Zn2Fe(PO4)2·4H2O (P21/c), (102) surface, ending in O over H, from the bulk band edges
functional: HSE
valence band maximum below the vacuum level: 6.23 eV

vanadium oxide V₃O₇ (C2/c), (100) facet, top layer O, then O and VO, from the bulk band edges
functional: r2SCAN+U
valence band maximum below the vacuum level: 6.57 eV

CsGdSiS₄(001) (P2₁2₁2₁), top layer Cs, then S, from the bulk band edges
functional: r2SCAN+rVV10
valence band maximum below the vacuum level: 4.01 eV

yttrium scandium nitride Y₂ScN₃ (Immm), (103) facet, top layer Y₂ScN₃, then Y₂ScN₃, from the bulk band edges
functional: HSE
valence band maximum below the vacuum level: 3.73 eV